LaYPd4Al2 in P-6m2
functional: r2SCAN
electrons per atom (filled shells, Pd 4d): 9.3
band centre from the Fermi level (filled shells, Pd 4d): -3.53 eV
electrons per atom (filled shells, Al 3p): 2.1
band centre from the Fermi level (filled shells, Al 3p): -2.90 eV

Ba3AlSi2 in P2_1/c, No. 14
functional: r2SCAN
electrons per atom (filled shells, Ba 5p): 6.0
band centre from the valence band top (filled shells, Ba 5p): -13.93 eV
electrons per atom (filled shells, Al 3p): 2.4
band centre from the valence band top (filled shells, Al 3p): -2.84 eV
electrons per atom (filled shells, Si 3p): 4.0
band centre from the valence band top (filled shells, Si 3p): -1.18 eV

Pd3Au3Al2 in P-62m
functional: r2SCAN
electrons per atom (filled shells, Pd 4d): 9.4
band centre from the Fermi level (filled shells, Pd 4d): -3.31 eV
electrons per atom (filled shells, Au 5d): 9.7
band centre from the Fermi level (filled shells, Au 5d): -4.46 eV
electrons per atom (filled shells, Al 3p): 2.2
band centre from the Fermi level (filled shells, Al 3p): -4.24 eV

La4IrSe2S in P2/m, No. 10
functional: r2SCAN+rVV10
electrons per atom (filled shells, Se 4p): 4.5
band centre from the Fermi level (filled shells, Se 4p): -4.00 eV
electrons per atom (filled shells, S 3p): 4.5
band centre from the Fermi level (filled shells, S 3p): -4.40 eV

KHg2AuCl8 in P-1, No. 2
functional: r2SCAN+rVV10
electrons per atom (filled shells, K 3p): 6.0
band centre from the valence band top (filled shells, K 3p): -11.58 eV
electrons per atom (filled shells, Hg 5d): 9.9
band centre from the valence band top (filled shells, Hg 5d): -5.45 eV
electrons per atom (filled shells, Au 5d): 9.0
band centre from the valence band top (filled shells, Au 5d): -3.56 eV

Rh3AuGa2 in P4/mmm, No. 123
functional: r2SCAN
electrons per atom (filled shells, Rh 4d): 8.4
band centre from the Fermi level (filled shells, Rh 4d): -2.42 eV
electrons per atom (filled shells, Au 5d): 9.7
band centre from the Fermi level (filled shells, Au 5d): -4.02 eV
electrons per atom (filled shells, Ga 4s): 1.0
band centre from the Fermi level (filled shells, Ga 4s): -7.65 eV

As2SeS2 in P21/c
functional: r2SCAN+rVV10
electrons per atom (filled shells, As 4s): 1.8
band centre from the valence band top (filled shells, As 4s): -10.37 eV
electrons per atom (filled shells, As 4p): 2.8
electrons per atom (filled shells, Se 4p): 4.3
band centre from the valence band top (filled shells, Se 4p): -2.67 eV
electrons per atom (filled shells, S 3p): 4.4

SrRhSn in P4/nmm, No. 129
functional: r2SCAN+rVV10
electrons per atom (filled shells, Rh 4d): 8.5
band centre from the Fermi level (filled shells, Rh 4d): -2.57 eV
electrons per atom (filled shells, Sn 5s): 1.5
band centre from the Fermi level (filled shells, Sn 5s): -7.84 eV
electrons per atom (filled shells, Sn 5p): 3.2
band centre from the Fermi level (filled shells, Sn 5p): -2.71 eV

PbBi2Nb2O9 in Cmc2_1, No. 36
functional: r2SCAN
electrons per atom (filled shells, Pb 6s): 1.9
band centre from the valence band top (filled shells, Pb 6s): -5.01 eV
electrons per atom (filled shells, Pb 6p): 0.8
band centre from the valence band top (filled shells, Pb 6p): -3.34 eV
electrons per atom (filled shells, Bi 6s): 1.7
band centre from the valence band top (filled shells, Bi 6s): -8.18 eV

CaUO2(SeO3)2 in P-1, No. 2
functional: r2SCAN
electrons per atom (filled shells, U 6d): 1.7
band centre from the valence band top (filled shells, U 6d): -3.63 eV
electrons per atom (filled shells, U 5f): 2.6
band centre from the valence band top (filled shells, U 5f): -2.01 eV
electrons per atom (filled shells, Se 4p): 2.1
band centre from the valence band top (filled shells, Se 4p): -4.65 eV

SrMn(PO4)2 in C2/m, No. 12
functional: r2SCAN+U
electrons per atom (filled shells, Mn 3d): 4.7
band centre from the valence band top (filled shells, Mn 3d): -4.27 eV
electrons per atom (filled shells, P 3p): 1.0
band centre from the valence band top (filled shells, P 3p): -5.03 eV
electrons per atom (filled shells, O 2p): 5.0
band centre from the valence band top (filled shells, O 2p): -2.85 eV

BaAgSb2 in P4/nmm, No. 129
functional: r2SCAN+rVV10
electrons per atom (filled shells, Sb 5p): 4.0
band centre from the Fermi level (filled shells, Sb 5p): -1.96 eV

BaPb2O2Te in P2_1/m, No. 11
functional: r2SCAN+rVV10
electrons per atom (filled shells, Ba 5p): 5.9
band centre from the valence band top (filled shells, Ba 5p): -11.75 eV
electrons per atom (filled shells, Pb 6s): 1.8
band centre from the valence band top (filled shells, Pb 6s): -6.75 eV
electrons per atom (filled shells, Pb 6p): 1.4
band centre from the valence band top (filled shells, Pb 6p): -2.79 eV

Ac4Ni3FeO12 in P-1, No. 2
functional: r2SCAN+U
electrons per atom (filled shells, Ac 5f): 0.4
band centre from the Fermi level (filled shells, Ac 5f): -3.05 eV
electrons per atom (filled shells, O 2p): 4.9
band centre from the Fermi level (filled shells, O 2p): -2.93 eV

SnNbF6 in C2/m, No. 12
functional: r2SCAN
electrons per atom (filled shells, F 2p): 5.6
band centre from the valence band top (filled shells, F 2p): -6.68 eV

Bi6Cr2O15 in Ccc2, No. 37
functional: r2SCAN
electrons per atom (filled shells, O 2p): 4.8
band centre from the valence band top (filled shells, O 2p): -2.22 eV

AgInF6 in R-3, No. 148
functional: r2SCAN
electrons per atom (filled shells, F 2p): 5.6
band centre from the valence band top (filled shells, F 2p): -2.23 eV

Cu3TeS in P2_1/m, No. 11
functional: r2SCAN+rVV10
electrons per atom (filled shells, S 3p): 4.9
band centre from the Fermi level (filled shells, S 3p): -4.01 eV

La6Ir4Pd in I-42m, No. 121
functional: r2SCAN
electrons per atom (filled shells, Pd 4d): 9.2
band centre from the Fermi level (filled shells, Pd 4d): -3.55 eV

LaNi2Ga4 in Pnma, No. 62
functional: r2SCAN
electrons per atom (filled shells, Ga 4s): 1.1
band centre from the Fermi level (filled shells, Ga 4s): -6.58 eV
electrons per atom (filled shells, Ga 4p): 2.2
band centre from the Fermi level (filled shells, Ga 4p): -3.50 eV

ScNb3In2C2 in P3m1, No. 156
functional: r2SCAN
electrons per atom (filled shells, In 5p): 2.2
band centre from the Fermi level (filled shells, In 5p): -2.93 eV
electrons per atom (filled shells, C 2p): 3.2
band centre from the Fermi level (filled shells, C 2p): -4.07 eV

Li2Ti2Ni2GaAl in P-4m2
functional: r2SCAN
electrons per atom (filled shells, Ga 4p): 3.0
band centre from the valence band top (filled shells, Ga 4p): -2.22 eV
electrons per atom (filled shells, Al 3p): 2.9
band centre from the valence band top (filled shells, Al 3p): -2.13 eV

Mn2TiS4 in Imma, No. 74
functional: r2SCAN
electrons per atom (filled shells, Mn 3d): 5.3
band centre from the Fermi level (filled shells, Mn 3d): -3.06 eV
electrons per atom (filled shells, Ti 3d): 2.5
band centre from the Fermi level (filled shells, Ti 3d): -3.45 eV
electrons per atom (filled shells, S 3p): 4.9
band centre from the Fermi level (filled shells, S 3p): -3.55 eV

NbMn2Co3 in Cmmm, No. 65
functional: r2SCAN
electrons per atom (filled shells, Nb 4d): 4.4
band centre from the Fermi level (filled shells, Nb 4d): -3.04 eV
electrons per atom (filled shells, Mn 3d): 5.7
band centre from the Fermi level (filled shells, Mn 3d): -2.37 eV
electrons per atom (filled shells, Co 3d): 7.8
band centre from the Fermi level (filled shells, Co 3d): -2.19 eV